First-principles data

| crystal | space group | system | method | remark | result |
|---|---|---|---|---|---|
| Al₃Ti | I4/mmm | free-standing 0.47 nm diameter [110] nanowire, D0_22, 6-atom repeat unit (Al₄Ti₂) | RPBE on rescaled r2SCAN geometries | this method missed its lab check on elements' work functions; partly reconstructed from the ideal cut; counted from a Fermi level inside its gap | work function 3.94 eV |
| adlayer of atomic Ni on Ni/Si-terminated NiSi(010) (axes b < a < c) | - | slab cell with a surface area of 1.16 nm² | rev-vdW-DF2 | - | work function (0.9 per nm²) 5.04 eV; mean Bader charge per adsorbate (0.9 per nm²) -0.38 e |
| Au | Fm3̄m | free-standing 5 nm thick (111) film, 21-atomic-layer-thick film | RPBE on rescaled r2SCAN geometries | this method missed its lab check on elements' work functions | work function 4.97 eV |
| adlayer of MeCp on Si-terminated HfSi(210) (axes b < c < a) | - | slab cell with a surface area of 2.14 nm² | rev-vdW-DF2 | - | work function (0.5 per nm²) 4.19 eV; mean Bader charge per adsorbate (0.5 per nm²) -0.52 e; work function (0.9 per nm²) 4.03 eV; mean Bader charge per adsorbate (0.9 per nm²) -0.53 e; work function (1.4 per nm²) 3.93 eV; mean Bader charge per adsorbate (1.4 per nm²) -0.55 e |
| PtAl | P2₁3 | free-standing 1.22 nm thick (100) film, thickness 10 atomic layers, each face terminated by Al and Pt and cut 0.92 Å above the subsurface Al/Pt layer, ordered N adatoms on the top face only, areal density 4.2 nm⁻² | PBEsol on rescaled r2SCAN geometries | this method missed its lab check on elements' work functions | work function (mean of the top and bottom faces) 4.95 eV |
| Pt₂Al₃ | P3̄m1 | free-standing 0.44 nm diameter [10-10] nanowire, wire stoichiometry Al₄Pt₃, 7 atoms in the 1D unit cell | r²SCAN | this method missed its lab check on elements' work functions; partly reconstructed from the ideal cut; counted from a Fermi level inside its gap | work function 3.94 eV |
| initially bare CoSi2(111), ending in a Si-Co-Si trilayer, after adsorbing 0.9 O per nm² | - | 1.10 nm² cell | rev-vdW-DF2//r2SCAN+rVV10 | - | work function 5.46 eV; change in work function from the unmodified surface 0.16 eV |
| NbN(100) slab, initially bare, with H surface coverage of 15.5 atoms per square nanometre | - | 0.78 nm² slab cell | r2SCAN+rVV10 | a rebuilt layer, which a real surface needn't reach | work function 3.08 eV; change in work function from the unmodified surface -0.10 eV |
| initially bare Ir(100), after adsorbing 6.8 S per nm² | - | 1.18 nm² cell | r2SCAN+rVV10 | this method missed its lab check on level shifts | work function 5.00 eV; change in work function from the unmodified surface -0.74 eV |
| F/Nb(110) with 9.8 F atoms nm⁻² adsorbed on the originally clean surface | - | 0.92 nm² slab cell | rev-vdW-DF2//r2SCAN+rVV10 | r2SCAN+rVV10 missed its lab check on level shifts | work function 4.81 eV; change in work function from the unmodified surface 0.09 eV |
| RuSi | Pm3̄m | free-standing 3.06 nm thick (100) film, 21-layer slab, Si-terminated on both sides | r²SCAN | this method missed its lab check on elements' work functions | work function 5.56 eV |
| Al₃Hf | I4/mmm | free-standing 0.81 nm thick (101) film, D022, 9 layers thick, both faces Al-terminated, termination plane 0.90 Å over the next Al layer | r²SCAN | this method missed its lab check on elements' work functions; partly reconstructed from the ideal cut | work function 4.12 eV |
| NbSi₂ | P6₂22 | free-standing 0.78 nm thick (10-11) film, atomic layers: 20, termination: Si on both faces, as-cut spacing to next Si layer: 0.67 Å | PBEsol on rescaled r2SCAN geometries | this method missed its lab check on elements' work functions; partly reconstructed from the ideal cut | work function 4.98 eV |
| initially bare Rh(111), after adsorbing 5.4 Br per nm² | - | 0.75 nm² cell | rev-vdW-DF2//r2SCAN+rVV10 | r2SCAN+rVV10 missed its lab check on level shifts; r2SCAN+rVV10's magnetism here may be an artefact | work function 4.84 eV; change in work function from the unmodified surface -0.60 eV |
| TiSi₂ | Cmcm | free-standing 4.96 nm thick (010) film, 36 atomic layers, Si termination top and bottom, bulk-truncated d12(Si–Ti) = 1.99 Å | r²SCAN | this method missed its lab check on elements' work functions | work function 5.19 eV |
| TiN | Fm-3m | free-standing 1.06 nm thick (100) film, 5 atomic layers, with 5.6 F atoms/nm² adsorbed in an ordered layer on the top face | PBEsol on rescaled r2SCAN geometries | this method missed its lab check on elements' work functions | work function (mean of the top and bottom faces) 4.23 eV |
| H/Ru(101̄0) with 1.1 H atoms nm⁻² adsorbed on the originally clean surface | - | 0.92 nm² slab cell | RPBE//r2SCAN+rVV10 | r2SCAN+rVV10 missed its lab check on level shifts; r2SCAN+rVV10's magnetism here may be an artefact | work function 4.68 eV; change in work function from the unmodified surface 0.11 eV |
| OsSi | Pm3̄m | free-standing 0.21 nm thick (110) film, 1 monolayer | PBEsol on rescaled r2SCAN geometries | this method missed its lab check on elements' work functions | work function 5.55 eV |
| Cu₃Al | Pmmn | free-standing 0.6 nm diameter [010] nanowire, 12-atom periodic unit of composition Al₃Cu₉, a shorter than b | r²SCAN | this method missed its lab check on elements' work functions; partly reconstructed from the ideal cut | work function 4.29 eV |
| Br/Ag(111) with 10.4 Br atoms nm⁻² adsorbed on the originally clean surface | - | 0.86 nm² slab cell | rev-vdW-DF2//r2SCAN+rVV10 | a rebuilt layer, which a real surface needn't reach; r2SCAN+rVV10 missed its lab check on level shifts | work function 6.17 eV; change in work function from the unmodified surface 1.44 eV |
| TaSi₂ | P6₂22 | free-standing 1.13 nm thick (10-11) film, atomic layers: 29, termination: Si on both faces, as-cut spacing to next Si layer: 0.67 Å | PBEsol on rescaled r2SCAN geometries | this method missed its lab check on elements' work functions | work function 5.13 eV |
| an adlayer of vtms on Al/Cu-terminated θ-CuAl2(101) | - | 1.41 nm² cell, vtms: vinyltrimethylsilane, SiC5H12 | rev-vdW-DF2 | a forced packing, past saturation | work function (3.6 per nm²) 3.99 eV; mean Bader charge per adsorbate (3.6 per nm²) -1.09 e |
| CoSi | P2₁3 | free-standing 1.86 nm thick (110) film, 36-atomic-layer slab, Si-terminated on both sides, each cut 0.58 Å above the next Co/Si layer | PBEsol on rescaled r2SCAN geometries | this method missed its lab check on elements' work functions | work function 5.03 eV |
| Ti | P6₃/mmc | free-standing 1.16 nm diameter [2-1-10] nanowire, 18 atoms in one repeat length | PBEsol on rescaled r2SCAN geometries | this method missed its lab check on elements' work functions; partly reconstructed from the ideal cut | work function 3.76 eV |
| TaN | Fm3̄m | free-standing 0.47 nm thick (110) film, 3-atomic-layer-thick film | PBEsol on rescaled r2SCAN geometries | this method missed its lab check on elements' work functions | work function 4.41 eV |
| Cu2Al3 | P-3m1 | free-standing 0.41 nm thick (11-20) film, 2 atomic layers | PBEsol on rescaled r2SCAN geometries | this method missed its lab check on elements' work functions | work function 4.52 eV |
| Pt2Si | I4/mmm | free-standing 0.66 nm thick (101) film, 6 atomic layers, both faces Pt-terminated and cut 0.82 Å above the next Si layer | RPBE on rescaled r2SCAN geometries | this method missed its lab check on elements' work functions | work function 4.81 eV |
| adlayer of atomic Al on Al-terminated D023-ZrAl3(110) | - | slab cell with a surface area of 1.47 nm² | rev-vdW-DF2 | - | work function (0.7 per nm²) 4.25 eV; mean Bader charge per adsorbate (0.7 per nm²) 0.02 e; work function (2.0 per nm²) 4.32 eV; mean Bader charge per adsorbate (2.0 per nm²) 0.02 e; work function (16.3 per nm²) 4.28 eV; mean Bader charge per adsorbate (16.3 per nm²) 0.00 e |
| Al3Ir | P63/mmc | free-standing 0.85 nm thick (11-20) film, 4 atomic layers | r²SCAN | this method missed its lab check on elements' work functions | work function 4.67 eV |
| NH₃/RuAl(110), Al/Ru-terminated surface | - | slab cell with a surface area of 1.01 nm² | rev-vdW-DF2 | - | work function (3.9 per nm²) 2.64 eV; mean Bader charge per adsorbate (3.9 per nm²) 0.03 e; work function (4.9 per nm²) 2.52 eV; mean Bader charge per adsorbate (4.9 per nm²) 0.00 e; work function (5.9 per nm²) 2.50 eV; mean Bader charge per adsorbate (5.9 per nm²) -0.02 e |
| VSi₂ | P6₂22 | free-standing 1.07 nm thick (10-11) film, atomic layers: 23, termination: Si on both faces, as-cut spacing to next Si layer: 0.60 Å | r²SCAN | this method missed its lab check on elements' work functions; magnetic here, unlike the bulk, perhaps spuriously | work function 5.11 eV |
| Ni | Fm3̄m | free-standing 1.73 nm thick (100) film, 10-atomic-layer-thick film | RPBE on rescaled PBEsol geometries | this method missed its lab check on elements' work functions | work function 4.72 eV |